- amorphous Si3N4 at coverages of 4.3 NH2/nm² and 4.3 NH/nm² after conversion of one N-H* site to N-WCl4* by WCl5 with release of HCl, H2 adsorbed, surface cell area 1.16 nm², p = 10 Pa: transition-state theory on HSE06-D3(BJ)//r²SCAN+rVV10 (remark: not checked against measurements; one patch of a glass that a learned potential made; the slab has a lower form) log10 θ_eq of the intact molecule at 250 °C, neglecting reactions -8.0
- amorphous SiO2 surface bearing 4.1 OH groups per nm², HfCl4 adsorbed on a full inhibitor layer of (3-aminopropyl)triethoxysilane (bound by APTES + H* → SiC7H18NO2* + C2H6O; 1.4 per nm²), surface cell area 1.45 nm², p = 10 Pa: transition-state theory on HSE06-D3(BJ)//r²SCAN+rVV10 (remark: not checked against measurements; one patch of a glass that a learned potential made; the slab has a lower form; with estimated vibrations) log10 θ_eq of the intact molecule at 250 °C, neglecting reactions -5.4
- Ru(0001) (clean surface), bis(cyclopentadienyl)ruthenium adsorbed on a full inhibitor layer of trimethoxy(propyl)silane (bound by Si(nPr)(OMe)3 → SiC6H15O3* + ½ H2; 1.9 per nm²), surface cell area 1.57 nm², p = 10 Pa: transition-state theory on r²SCAN+rVV10 (remark: not checked against measurements; with estimated vibrations) log10 θ_eq of the intact molecule at 250 °C, neglecting reactions -6.2
- W(110) (clean surface), bis(tert-butylimido)bis(dimethylamido)molybdenum adsorbed on a full inhibitor layer of butylphosphonic acid (bound by BuPO3H2 → PC4H10O3* + ½ H2; 5.4 per nm²), surface cell area 1.48 nm², p = 10 Pa: transition-state theory on optB88-vdW//r²SCAN+rVV10 (remark: not checked against measurements; the reference layer relaxed to a lower form; with estimated vibrations) log10 θ_eq of the intact molecule at 250 °C, neglecting reactions -7.2
- amorphous HfO2 surface bearing 6.7 OH groups per nm², tetrakis(dimethylamido)hafnium adsorbed on a full inhibitor layer of 2,2,6,6-tetramethyl-3,5-heptanedione (enol) (bound by Hthd + OH* → C11H19O2* + H2O; 1.7 per nm²), surface cell area 1.19 nm², p = 10 Pa: transition-state theory on HSE06-D3(BJ)//r²SCAN+rVV10 (remark: not checked against measurements; one patch of a glass that a learned potential made; with estimated vibrations) log10 θ_eq of the intact molecule at 250 °C, neglecting reactions -9.4
- amorphous Al2O3 surface bearing 7.2 OH groups per nm², WF6 adsorbed on a full inhibitor layer of bis(dimethylamino)dimethylsilane (bound by SiMe2(NMe2)2 + H* → SiC4H12N* + C2H7N; 1.8 per nm²), surface cell area 1.11 nm², p = 10 Pa: transition-state theory on HSE06-D3(BJ)//r²SCAN+rVV10 (remark: not checked against measurements; one patch of a glass that a learned potential made; the slab has a lower form; with estimated vibrations) log10 θ_eq of the intact molecule at 400 °C, neglecting reactions -9.5
- Cu(111) (clean surface), tricarbonyl(trimethylenemethane)ruthenium adsorbed on a full inhibitor layer of 1,3-dimethylimidazol-2-ylidene (bound by IMe → C5H7N2* + ½ H2; 3.4 per nm²), surface cell area 1.48 nm², p = 10 Pa: transition-state theory on r²SCAN+rVV10 (remark: not checked against measurements; with estimated vibrations) log10 θ_eq of the intact molecule at 250 °C, neglecting reactions -9.9
- TiN (100), bare, tetrakis(dimethylamido)zirconium adsorbed on a full inhibitor layer of acetic acid (bound by AcOH → C2H3O2* + ½ H2; 5.6 per nm²), surface cell area 1.78 nm², p = 10 Pa: transition-state theory on optB88-vdW//r²SCAN+rVV10 (remark: not checked against measurements; its electronic state is in doubt; with estimated vibrations) log10 θ_eq of the intact molecule at 250 °C, neglecting reactions -9.4